crystal	symmetry	functional	remark	net magnetic moment μ [μB/atom]
RbScO₂	I4̄2d	r2SCAN+rVV10	-	0.00
La₂NiInO₆	Pmc2₁	r2SCAN+U	the magnetic order is undecided	0.10
LiFeAsO₄	Pc	r2SCAN+U	the magnetic order is undecided	0.00
NH₄CrCl₃	Pnma	r2SCAN+rVV10	-	0.44